According to r2SCAN, Y2Cu (I4/mmm) has a formation enthalpy of -0.11 eV atom⁻¹.
At the r2SCAN level, Co1 In3 (#136) shows a formation enthalpy of -0.01 eV atom⁻¹.
According to r2SCAN, Hf2 Se3 (#12) has a formation enthalpy of -1.43 eV atom⁻¹.
At the r2SCAN level, Ga2GeSe4 (Cccm) shows a formation enthalpy of -0.44 eV atom⁻¹.